Simulation summary

Compound, Space group, System, Theory, Remark, Result
orthorhombic BeSiN2, Pna21, +0.8% biaxial strain in the (001) plane, GGA-PBEsol, -, lowest zone-centre optic mode frequency (negative when imaginary) 288.1 cm-1; mean high-frequency relative permittivity 4.610; long-wavelength index of refraction (isotropic average) 2.147
graphite (C), P63/mmc, +2% uniaxial strain along [1-100], vdW-DF3-opt1, -, E(ε) − E(0) 10.41 meV/atom; longitudinal stress in uniaxial tension (+) or compression (−) 19.90 GPa
tetragonal Mo₃Cr₅, P4/mmm, -, mBEEF, doubtful, density of electronic states g(E) within roughly 0.2 eV on either side of the Fermi level 0.600 states/eV per atom
Co2AgAl, P3m1, -1% uniaxial strain along [1-100], GGA-PBEsol, without LO-TO splitting, highest phonon wavenumber at q = 0 (without LO–TO splitting) 326 cm-1